When Sb2InGaS6 (R3) is calculated with WC (remark: doubtful: the cell and its end members may not have kept one structure), the energy of mixing ΔE_mix (reference states: SbInS3 and SbGaS3, both in space group R3c) is 4.368 meV per atom.